* Mg₂ScSbO₆ (#146), conduction-band electrons: r2SCAN+SOC thermoelectric power (TEP) at 300 K with doping of 1e+18 per cubic centimetre -410 μV K⁻¹, thermoelectric power (TEP) at 300 K with doping of 1e+19 per cubic centimetre -219 μV K⁻¹, thermoelectric power (TEP) at 300 K with doping of 1e+20 per cubic centimetre -78 μV K⁻¹, thermoelectric power (TEP) at 300 K with doping of 1e+21 per cubic centimetre -67 μV K⁻¹
* Ba2SiTe2Se2 (P21/m), at 600 K: r2SCAN+rVV10 κL 0.59 W/m·K, isotopically pure κph 0.59 W/m·K, lattice thermal conductivity at a grain size of 100 nm 0.52 W/m·K, lattice contribution to the thermal diffusivity 0.48 mm²/s, isochoric heat capacity per unit volume 1.23 MJ/(m³ K), anharmonic phonon line width in % of frequency (heat-capacity-weighted average) 5.0